Calculated properties

Q: What does HSE06 ΔSCF on r2SCAN+rVV10 geometries give for an F atom (in C5HF6O2; bonded to C; F-C 1.34 Å; one of 3 alike) of reacted hexafluoroacetylacetone (enol) (split into C5HF6O2 (on Hf) and H (on O)) on pristine monoclinic HfO₂(1̄11) (at a coverage of 0.76/nm²) (remark: not checked against measurements; other products may be lower)?
A: The core-level F 1s binding-energy shift (relative to F bonded to C in gaseous Hhfac, 1.34 Å from its heavy neighbour) is -0.93 eV.

Task: estimate the optB88-vdW//r2SCAN+rVV10 result for Hf(NO3)4 adsorbed on Cu₂O(100) with 5.6 bridging OH/nm² (model of native copper oxide) (lateral cell area: 1.43 nm²) (remark: not checked against measurements).
Answer: molecular adsorption energy (negative if bound) -1.72 eV

Task: estimate the HSE06 result for Ba on Ga's site in zinc-blende GaAs (F-43m) (charge -1, Ba relaxed off the site) (remark: its small supercell probably lowers the symmetry; from a small supercell, whose images affect the defect strongly; rough, as an atom is too loosely held to be harmonic).
Answer: stretching force constant between Ba and As (the 3 nearest As among the neighbors of Ba and of its starting site) 5.2 eV/Å² and stretching force constant between Ba and As (the 4th nearest As among the neighbors of Ba and of its starting site) 5.3 eV/Å²

Q: What does ωB97M-V/SMD//B3LYP-D4 give for the aqueous cleavage of the Si-O bond of Si(OH)-O at a bridgehead of the cage Si(OSiH2O)3SiH (a cluster model of SiO2) by OH⁻ (microsolvated by 3 extra waters, 1 mol/L etchant, associative route) (remark: this method missed its lab check; the change with temperature is unreliable)?
A: The Gibbs energy barrier at 80 °C (largest rise from the reactants or any minimum reached first) is 64.4 kJ/mol and the log10 of the Eyring rate per bond in s⁻¹ (80 °C, 1 mol/L of etchant) is 3.3.

Task: estimate the r2SCAN+rVV10 result for the band of the O-H stretch of OH bonded to two Al (the lower in wavenumber of 2 such; 2 modes per cell) at the reacting site before the step O-H* + HfCl4 → O-HfCl3* + HCl on hydroxylated α-Al₂O₃(0001) (15.3 bridging OH/nm²) (lateral cell size 1.4 nm²) (remark: not checked against measurements).
Answer: infrared intensity (per cell, field normal to the surface) 16 km/mol

Task: estimate the r2SCAN result for the orthorhombic antipolar polymorph of Hf₀.₂₅Zr₀.₇₅O₂ with Pbca symmetry (zero external stress, random alloy modelled by one Zr₂₄Hf₈O₆₄ SQS) (remark: not checked against measurements).
Answer: energy relative to the polar Pca21 phase -11.5 meV per formula unit

Q: What does optB88-vdW//rev-vdW-DF2 give for the reaction Sc(C2H5)Cp2* + H* → ScCp2* + C2H6* on Al/Sc-terminated Al3Sc(111) (remark: the same calculation in rev-vdW-DF2 missed its lab check)?
A: The activation barrier from the separately adsorbed reactants is 0.98 eV.

Q: What does optB88-vdW give for atomic Br adsorbed on bare C54-TiSi2(001) (surface coverage 0.64 /nm²) (remark: the clean slab may have lower forms; the thin slab distorts; the surface is metastable, as it has a lower form; a bond of the surface opens)?
A: The shortest bond from adsorbate Br to surface Ti is 2.66 Å.

Q: What does RPBE give for the Σ3 (111)[1-10] symmetric tilt grain boundary in fcc Cu (pulled along its normal at 0 K with the lateral lattice held, 12-site bicrystal 2.5 Å across at its narrowest with boundaries 12 Å apart, 450 eV cutoff, strain counted from the clean bicrystal's length, tension positive) (remark: not fully relaxed)?
A: The normal stress (at 19.5% strain) is 12.9 GPa and the normal stress (at 21% strain) is 11.2 GPa.

Task: estimate the HSE06 result for an O vacancy holding one H in amorphous In-Ga oxide (In:Ga = 3:1) (mean over 7 sites with 3 In + 1 Ga around the site) (remark: a learned potential made the glass; not checked against measurements; in r2SCAN it would probably ionise first at some sites).
Answer: lowest single-hop barrier (charge +1, H moves among the metals) 1.54 eV

Task: estimate the LAK on r2SCAN geometries result for an O atom (neighbours Ga at 1.79 Å (which has 3 O), Ga at 1.99 Å (5 O), In at 2.14 Å (5 O); 2.1 Å from the defect) at an O vacancy (charge +1; the missing O was bonded to 2 Ga and 1 Zn; nearest metals Zn at 2.0 Å, Ga at 2.3 Å, Ga at 2.4 Å, Ga at 3.0 Å and In at 3.4 Å) in amorphous In-Ga-Zn oxide (In:Ga:Zn = 1:3:2) (remark: a learned potential made the glass; this form is never the stable one in HSE06).
Answer: net s spin on the atom (in its PAW sphere) 0.008 electrons and net p spin on the atom (in its PAW sphere) 0.070 electrons

Task: estimate the r2SCAN+rVV10 result for bis(dimethylamino)dimethylsilane adsorbed on bare TiN(100) slab (lateral cell area: 1.16 nm²).
Answer: shortest distance from the molecule's N to the surface's Ti 2.50 Å, elongation of the molecule's most stretched Si-N bond on adsorption 4 % and net Bader charge of the adsorbed molecule -0.07 e

Q: What does optB86b-vdW give for bilayer MoSe₂ capped with a single layer of WSe₂ in an AbA CaC AbA arrangement (stacking listed bottom to top, anions in uppercase, layers strained to a common in-plane lattice constant) (remark: not checked against measurements)?
A: The lattice constant is 3.293 Å, the interlayer binding energy (per interface) is 24.88 meV/Å², the electrostatic potential step (vacuum above minus below) is 41.7 mV and the out-of-plane 2D polarization (positive upward) is 0.369 pC/m.

Q: What does RPBE//r2SCAN+rVV10 give for the reaction Ru(dmbd)(CO)3 → Ru(dmbd)(CO)2* + CO* (Ru(dmbd)(CO)3 = tricarbonyl(2,3-dimethylbutadiene)ruthenium) on Ru(0001)-(2×2)-O (0.25 ML, hcp sites) (lateral cell area: 1.01 nm²) (remark: r2SCAN+rVV10 missed its lab check on barriers)?
A: The activation barrier (from the adsorbed state) is 0.34 eV and the transition-state energy (relative to the separated reactants) is 0.08 eV.

Q: What does ωB97M-V//PBE0-D3(BJ) give for the gas-phase reaction Sn(OAc)2 → Sn(OAc) + OAc (remark: not checked against measurements)?
A: The bond dissociation enthalpy at 298 K is 414.1 kJ/mol, the Gibbs energy of reaction at 298 K and 1 bar is 358 kJ/mol, the Gibbs energy of reaction at 500 K and 1 bar is 318 kJ/mol and the Gibbs energy of reaction at 700 K and 1 bar is 279 kJ/mol.

Q: What does ωB97M-V//ωB97X-D3(BJ) give for gaseous Hf(MeCp) (name: (methylcyclopentadienyl)hafnium) (remark: a ground state's spin is unsure; more diffuse functions might bind the anion more)?
A: The change in the anion's energy on relaxing from the neutral's geometry is -0.03 eV.

Q: What does r2SCAN+rVV10 give for the reaction InCH3(g) → InCH3* (adsorption of a growth species) on clean AlN(112̄0) slab (periodic cell with a 1.07 nm² cross section) (remark: charges from the smooth valence density)?
A: The Bader charge of the adsorbed In atom is 0.54 e and the Bader charge of the adsorbed C atom is -0.80 e.

Task: estimate the HSE06 on r2SCAN geometries result for a Zn atom (bonded to 4 O; to 5 O without the defect; 2.67 Å from the defect) at an O vacancy (charge +2; the missing O was bonded to 1 In and 3 Zn; nearest metals Zn at 1.9 Å, In at 2.6 Å, Zn at 2.7 Å, Zn at 2.7 Å and Zn at 3.1 Å) in amorphous In-Zn-O with In:Zn = 1:3 (remark: such values missed their lab check; a learned potential made the glass).
Answer: quadrupole coupling C_Q of ⁶⁷Zn 30.3 MHz

Task: estimate the PBE0-D3(BJ)//ωB97X-D3(BJ) result for the ligand redistribution RuF₅(g) + SiH₂Cl₂(g) → RuHF₄(g) + SiHCl₂F(g) (remark: not checked against measurements).
Answer: activation enthalpy at 298 K (from separated reactants, quartet path) -51.9 kJ/mol

Task: estimate the LDA result for wurtzite AlN co-doped with Zn (8.33% of cation sites) and Ti (8.33% of cation sites) ((0001) film, εxx = εyy = 0%, single SQS cell (Al₄₀Zn₄Ti₄N₄₈)) (remark: the same calculation in r2SCAN+rVV10 missed its lab check).
Answer: optical permittivity perpendicular to c 5.04 and optical permittivity along c 5.51

Task: estimate the r2SCAN+rVV10 result for polar orthorhombic (Pca21) HfO2 with Lu on 12.5% of the cation sites and Nb on 12.5% of the cation sites (stress-free, one quasi-random Hf24Lu4Nb4O64 cell, uniform polarization reversal through the tetragonal structure).
Answer: mean travel of the anions relative to the cations 0.576 Å and effective charge of an anion over its travel -1.97 e

Task: estimate the r2SCAN ΔSCF on r2SCAN+rVV10 geometries result for a Si atom (in Cl2Si; bonded to 2 Cl, and to 2 Ru of the surface) of reacted Si2Cl6 (split into Cl3Si2 (on Ru) and 3 × Cl (on Al and Ru)) on clean (110) surface of RuAl (at a coverage of 1.00/nm²) (remark: its lab check passed, but had no case like this; other products may be lower).
Answer: core-level Si 2p3/2 binding energy (from the Fermi level, calibrated to one measured line) 100.67 eV

Q: What does HSE06 give for a tin dopant on a silicon site in β-trisilicon tetranitride (P6₃/m, #176) (charge -1, spin 1/2, about Cs symmetry, nucleus: Si with 4 N at 1.71 to 1.73 Å, 5.88 Å from the atom with the most spin, mean of 2 alike) (remark: this charge is never the stable one; the isotropic part lacks core polarization)?
A: The principal ²⁹Si hyperfine value (smallest in size) is -6.50 MHz, the principal ²⁹Si hyperfine value (middle in size) is -6.58 MHz and the principal ²⁹Si hyperfine value (largest in size) is -7.48 MHz.

Task: estimate the r2SCAN+rVV10 result for MgO in the rock-salt structure ((111) layer biaxially strained by -1%, R3̄m space group, pseudocubic axes a, b, c sorted from shortest to longest) (remark: not checked against measurements).
Answer: lattice constant a 4.164 Å, lattice constant b 4.164 Å, lattice constant c 4.164 Å, volume per formula unit 18.05 Å³ and largest deviation of a cell angle from 90° 0.5 degrees

Q: What does ωB97X-D3(BJ) give for the reactant complex of the gas-phase ligand exchange SiBr4 + AlCl3 → SiBr3Cl + AlBrCl2 (singlet)?
A: The Si-Br distance (bond that the reaction breaks) is 2.25 Å, the Si-Br Mayer bond order (bond that the reaction breaks) is 1.01, the Al-Cl distance (bond that the reaction breaks) is 2.09 Å, the Al-Cl Mayer bond order (bond that the reaction breaks) is 1.18, the Si-Cl distance (bond that the reaction forms) is 3.82 Å and the Si-Cl Mayer bond order (bond that the reaction forms) is 0.02.

Task: estimate the rev-vdW-DF2 result for an ordered monolayer of the thiol C10H5F17S (R-SH → RS* + H*, R = 1H,1H,2H,2H-perfluorodecyl, H* on a surface anion) on bare monoclinic ZrO₂(1̄11) substrate (3.38 molecules per square nanometre, with 3 in the computational cell) (remark: this kind of calculation missed its lab check; protons moved, so the layer isn't quite the equation's product).
Answer: monolayer thickness (from the uncoated surface's top atom to the molecules', not counting H) 12.8 Å

Task: estimate the r2SCAN+rVV10 result for Zr(NEtMe)4 adsorbed on fluorinated β-Ga2O3(010), with 2.9 terminal F and 8.7 bridging F per nm² (not dissociated, surface concentration 0.49E14 cm-2) (remark: not checked against measurements; the surface is metastable, as it has a lower form; a bond of the surface opens).
Answer: adsorption energy (negative if bound) -3.67 eV

Task: estimate the scalar-relativistic r2SCAN result for an isolated pair of neutral B and S atoms (lowest electronic state found, positive if the S end is positive).
Answer: dipole moment (0.07 Å apart) 3.12 D, dipole moment (0.1 Å apart) 3.78 D, dipole moment (0.125 Å apart) 3.83 D, dipole moment (0.15 Å apart) 3.98 D, dipole moment (0.2 Å apart) 4.23 D and dipole moment (0.25 Å apart) -3.16 D

Task: estimate the r2SCAN-D4/SMD//B3LYP-D4 with 12 explicit outer waters result for the aqueous equilibrium [Sr(H2O)9]²⁺ + C6H4O2²⁻ ⇌ [Sr(C6H4O2)(H2O)6] + 3 H2O (ligand, in any protonation state: catecholate) (remark: the same calculation in ωB97M-V/SMD missed its lab check; the method's mean absolute error on like measurements is 1.9 log units).
Answer: log10 of the binding constant at 25 °C 7.7

Task: estimate the LDA result for wurtzite AlN with B on 8.33% of the cation sites, with the dopants confined to every second basal plane (stress-free, Al44B4N48 cell) (remark: not checked against measurements).
Answer: lattice constant a 3.047 Å and lattice constant c 4.874 Å

Q: What does optB88-vdW on rev-vdW-DF2 geometries give for an ordered monolayer of the thiol C4H10S (R-SH → RS* + ½ H2, R = butyl) on bare Co(0001) (5.44 molecules per nm², 2 per cell) (remark: this kind of calculation missed its lab check; such changes were mostly too negative; noisy by about 0.05 eV)?
A: The change in work function on coating is -1.59 eV.

Q: What does CCSD(T)//ωB97X-D3(BJ) give for gaseous GeMe3(vinyl) (name: trimethyl(vinyl)germane) (remark: not checked against measurements)?
A: The vertical ionization energy is 9.76 eV and the adiabatic ionization energy is 9.12 eV.